DFT results

r²SCAN+rVV10 run on interstitial H near the interface of amorphous HfO2 on monolayer MoS2, 0.3 Å into the monolayer MoS2 from interface 1, bonded to 1 O at charge +1, bonded to 1 Hf at charge -1 (remark: one site in one model; a metastable level in HSE06; its depth differs with its charge; the same calculation in HSE06 missed its lab check) finished: Fermi level at the 0/-1 charge-state crossover, relative to the monolayer MoS2 VBM = 0.94 eV
PBEsol ΔSCF on r²SCAN+rVV10 geometries run on Cl-terminated Si(100)-(2×1) (one Cl per dimer atom), O atom (in Cl2MoO2; bonded to Mo, and to Si of the surface) of reacted MoO2Cl2 (turned into Cl3MoO2 (with Cl from the slab, on Si)), coverage 0.85 × 10¹⁴ cm⁻² (remark: its lab check passed, but had no case like this; other products may be lower; less sure, as electrons probably drifted into a level that the hole pulls down) finished: O 1s core-level binding energy (CLBE, from the surface's pre-adsorption vacuum level, aligned to one measured peak) = 536.61 eV
r²SCAN run on a-InGaZnO (In:Ga:Zn = 2:1:2), O atom (bonded to 1 In and 2 Zn; 3.71 Å from the defect) at an O vacancy (charge 0; the missing O was bonded to 1 In and 3 Zn; nearest metals Zn at 1.5 Å, Zn at 1.6 Å, In at 2.0 Å, Zn at 3.1 Å and Ga at 3.6 Å) (remark: not checked against measurements; a learned potential made the glass; with the core hole its sign may differ) finished: ΔEB(O 1s, initial state) with respect to the pristine-film O average = -1.06 eV, initial-state contribution to the O 1s binding energy shift, referenced to the same atom with no defect present = -0.18 eV
r²SCAN+rVV10 run on clean (0001) surface of ruthenium, C atom (in C4H10NSi; bonded to 2 H, N and C; one of 2 alike) of reacted SiH3(NEt2) (split into C4H10NSi (on Ru) and 3 × H (on Ru)), coverage 0.99 × 10¹⁴ cm⁻² (remark: other products may be lower) finished: C-H bond distance = 1.10 Å, C-N bond distance = 1.48 Å, bond length d(C-C) = 1.52 Å, vertical distance above the highest heavy atom of the adsorbate-free surface = 2.9 Å